DFT results

O diffusion along the coherent interface of Cu(111) with two sheets of h-BN, domain-matched at 1:1 surface unit cells, 0° twist, BN carrying strains of 0.7% and 0.7%
functional: rev-vdW-DF2
remark: the same calculation in r2SCAN missed its lab check; an idealized interface
relative stability of substitutional O (energy above the lowest-energy O state there): 1.11 eV
relative stability of the O interstitial (energy above the lowest-energy O state there): 0.00 eV